Simulation summary

gas-phase dissociation Te(NH2)(NEt2) → Te(NEt2) + NH2 by r2SCAN-D4//ωB97X-D3(BJ) (remark: not checked against measurements) → energy required to break the bond at T = 0 K 1.97 eV
gas-phase Sc(t-Bu)Cl2 → ScCl2 + t-Bu by PBE0-D3(BJ)//ωB97X-D3(BJ) (remark: not checked against measurements) → energy required to break the bond at T = 0 K 2.61 eV
gas-phase dissociation Zr(NMe2)3(OSiH3) → Zr(NMe2)3 + SiH3O by ωB97M-V//ωB97X-D3(BJ) (remark: not checked against measurements) → energy required to break the bond at T = 0 K 5.87 eV
gas-phase dissociation Co(NH2)(chd) → Co(NH2) + chd, chd: 1,3-cyclohexadiene by CCSD(T)//ωB97X-D3(BJ) (remark: not checked against measurements; a ground state's spin is unsure; spin-contaminated) → energy required to break the bond at T = 0 K 2.20 eV